With DFT (PBEsol), we obtain for Cu4ZnHgGe2S2Se6 in Cm (under biaxial strain of +3% in the (001) plane) an energy relative to the unstrained structure of 13.29 meV/atom and a mean in-plane stress (negative in compression) of 3.326 GPa. With LAK, we obtain for the Ti-Co-Ni compound TiCoNi2 in P4/mmm (remark: doubtful: it includes the strain energy of another functional's geometry) a formation energy of -0.22 eV per atom. With rSCAN, we obtain for CdGa2O4 (cadmium gallium oxide) in P-42m a volume of 14.1 Å³/atom. With DFT (r2SCAN), we obtain for Hf5Ru3 in P4/mmm a B_0 of 171 GPa. With WC, we obtain for LiSeO4 in P-1 a calculated VBM–CBM gap of 2.91 eV. With MS-PBEl, we obtain for Pb4HgO5 (lead mercury oxide) in I4/m a median photon energy of the optical transitions of 3.550 eV. Measurements on CaAl2 (Fd-3m) find a formation enthalpy of -100 kJ/mol, or -0.346 eV/atom. Calculations on the Ca-Al compound CaAl2 in R-3m with hybrid DFT (HSE06) (remark: doubtful: it includes the strain energy of another functional's geometry) yield a formation energy of 0.05 eV per atom. With DFT (PBEsol), we obtain for the Ni-Cu-Sn compound Ni2CuSn in P4/mmm (same cell size and shape as Pd2CuSn) a B_0 of 68 GPa.